First-principles data

PET-MAD-S 1.6 (machine-learned potential) predicts that Lu2Se3 in R-3c has a formation energy of -2.06 eV atom⁻¹. r²SCAN predicts that PdSnIn$_2$ in No. 65 has a formation energy of -0.12 eV atom⁻¹. HSE06 predicts that TiSn$_3$S$_5$Se$_3$ in No. 156 (remark: doubtful: it includes the strain energy of another functional's geometry) has a formation energy of -0.60 eV atom⁻¹. GGA-PBEsol gives TaCuSi$_2$ in No. 129 a formation energy of -0.43 eV atom⁻¹. HSE06 predicts that Li$_2$TiCrS$_4$ in No. 10 has a formation energy of -1.44 eV atom⁻¹. r²SCAN gives NiPd$_3$O$_4$ in No. 69 (remark: doubtful: two programs disagree under PBEsol) a formation energy of -0.73 eV atom⁻¹. GGA-PBEsol gives MgGeTe$_2$ in No. 166 a formation energy of -0.43 eV atom⁻¹. r2SCAN+rVV10 predicts that Ag₂BeGeSe₄ in I4̄, no. 82 has a formation energy of -0.40 eV atom⁻¹. MACE-MPA-0 (machine-learned potential) gives CdPbSSe in R3m a formation energy of -0.49 eV atom⁻¹. PET-OMat-S (machine-learned potential) predicts that TlGa$_4$AlP$_6$ in No. 156 has a formation energy of -0.32 eV atom⁻¹. LDA gives AlGaO$_2$Cl$_2$ in No. 25 a formation energy of -2.30 eV atom⁻¹. r²SCAN predicts that Hg3SSe2 in I-4m2 has a formation energy of -0.24 eV atom⁻¹. HSE06 gives IrPtCu$_2$Al$_4$ in No. 35 (remark: doubtful: it includes the strain energy of another functional's geometry) a formation energy of -0.73 eV atom⁻¹. PET-OMat-S (machine-learned potential) gives CaZr$_2$Ni$_2$ in No. 139 a formation energy of -0.17 eV atom⁻¹. HSE06 gives FeB-type HfSi (remark: doubtful: it includes the strain energy of another functional's geometry) a formation energy of -0.89 eV atom⁻¹. As measured, it has a formation enthalpy of -142.26 kJ/mol. SCAN gives KLaHf$_2$O$_6$ in No. 123 (remark: doubtful: it includes the strain energy of another functional's geometry) a formation energy of -3.66 eV atom⁻¹.